RbTlRuF₆ (F4̄3m), at the lattice parameters of KTlRuF₆
functional: SOGGA11
remark: doubtful: the average over energy may be far from the value at the Fermi level itself, and can even change the other way
density of states within about 0.2 eV of the Fermi level: 0.899 states/eV per atom

Sr₄AuAg₃ (Pmm2), at the lattice parameters of Sr₄AuZn₃
functional: r2SCAN+rVV10
density of states within about 0.2 eV of the Fermi level: 0.581 states/eV per atom

Ta7Mo (P4/mmm), -1% biaxial strain in the (001) plane
functional: DFT (r2SCAN)
density of states within about 0.2 eV of the Fermi level: 1.164 states/eV per atom
mean in-plane stress, positive in tension: -2.912 GPa

h-ZrRuP (P-62m), -1% biaxial strain in the (11-20) plane
functional: DFT (LDA)
remark: doubtful: the average over energy may be far from the value at the Fermi level itself, and can even change the other way
density of states within about 0.2 eV of the Fermi level: 0.634 states/eV per atom

rhombohedral perovskite LaCuO₃, +2% [112̄0] uniaxial strain
functional: PBEsol+D3(BJ)
density of states within about 0.2 eV of the Fermi level: 0.266 states/eV per atom

Ni₂MoS₂Se₄ (P3m1), at the lattice parameters of V₂MoS₂Se₄
functional: DFT (r2SCAN)
density of states within about 0.2 eV of the Fermi level: 0.435 states/eV per atom

Y4Rh3Pt (P4/mmm), +2% biaxial strain in the (110) plane
functional: DFT (PBEsol)
density of states within about 0.2 eV of the Fermi level: 0.502 states/eV per atom
mean in-plane stress, positive in tension: 3.312 GPa

YCo₂P₂ (I4/mmm)
functional: HSE12s
density of states within about 0.2 eV of the Fermi level: 0.282 states/eV per atom
spin polarisation near the Fermi level: -46.21 %
largest spin moment on one atom: 1.441 μB

Ti4SnSiC2 (P-6m2)
functional: AM05
density of states within about 0.2 eV of the Fermi level: 0.403 states/eV per atom

HfZr₂N (Immm), +1.5% equibiaxial strain in (001), other strain components zero
functional: TM
density of states within about 0.2 eV of the Fermi level: 0.526 states/eV per atom
mean Fermi velocity: 3.757 10⁵ m/s

Ti₂Mo₅ (C2/m)
functional: hybrid DFT (HSE06)
density of states within about 0.2 eV of the Fermi level: 0.607 states/eV per atom

Hf₂TaRu (P4/mmm)
functional: r2SCAN+SOC
density of states within about 0.2 eV of the Fermi level: 0.833 states/eV per atom

Ta5CN4 (R-3m), at 4.5 GPa
functional: DFT (r2SCAN)
density of states within about 0.2 eV of the Fermi level: 0.338 states/eV per atom

MoReSe₄, freestanding sheet
functional: WC
density of states within about 0.2 eV of the Fermi level: 0.429 states/eV per atom

Ni₂Au (P3̄m1)
functional: DFT (PBEsol)
density of states within about 0.2 eV of the Fermi level: 1.504 states/eV per atom
mean Fermi velocity: 2.288 10⁵ m/s
spin polarisation near the Fermi level: -75.10 %
shear modulus (Hill average): 61.82 GPa
Young's modulus (Hill average): 167.8 GPa
elastic constant C11: 295.4 GPa

CePt4In (F-43m)
functional: OFR2
density of states within about 0.2 eV of the Fermi level: 0.836 states/eV per atom

rutile TaO₂, -3.6% equibiaxial strain in (110), other strain components zero
functional: r2SCAN-L
density of states within about 0.2 eV of the Fermi level: 0.327 states/eV per atom
energy relative to the unstrained cell: 76.67 meV/atom
mean in-plane stress, positive in tension: -30.90 GPa

Pt₃Ni₃Cd₂ (Pmmm), FM
functional: TASK
density of states within about 0.2 eV of the Fermi level: 0.651 states/eV per atom
spin polarisation near the Fermi level: -50.84 %
largest spin moment on one atom: 0.760 μB

Cd₂PbSiAs₄ (I4̄2m)
functional: r2SCAN+rVV10
density of states within about 0.2 eV of the Fermi level: 0.177 states/eV per atom

CsCl-type CaHg
functional: rSCAN
density of states within about 0.2 eV of the Fermi level: 0.538 states/eV per atom
mean Fermi velocity: 8.567 10⁵ m/s

hcp Lu, -1.5% [112̄0] uniaxial strain
functional: DFT (PBEsol)
density of states within about 0.2 eV of the Fermi level: 1.653 states/eV per atom
mean Fermi velocity: 2.995 10⁵ m/s
energy relative to the unstrained cell: 1.796 meV/atom
uniaxial stress, positive in tension: -1.361 GPa

Ge₆Si₃C (I4̄m2)
functional: TM
remark: doubtful
density of states within about 0.2 eV of the Fermi level: 0.043 states/eV per atom

SnSe (P6̄m2)
functional: HSE12s
density of states within about 0.2 eV of the Fermi level: 0.239 states/eV per atom
mean Fermi velocity: 7.769 10⁵ m/s

Ge₅Si₄C (Imm2)
functional: DFT (PBEsol)
density of states within about 0.2 eV of the Fermi level: 0.089 states/eV per atom